First-principles data

crystal	case	theory	remark	quadrupole coupling C_Q of ⁶⁷Zn [MHz]	field-gradient asymmetry η
low-density amorphous InGaZnO4 (5.24 g/cm³)	Zn atom (neighbours O at 1.84, 1.90 and 1.96 Å; nearest metal In at 2.83 Å; 2.94 Å from the defect) at an O vacancy (charge +2; the missing O was bonded to 1 In, 1 Ga and 1 Zn; nearest metals In at 2.6 Å, Zn at 2.9 Å and Zn at 3.4 Å)	LAK on r2SCAN geometries	such values missed their lab check; a learned potential made the glass; includes a lasting rearrangement of the glass	49.5	0.54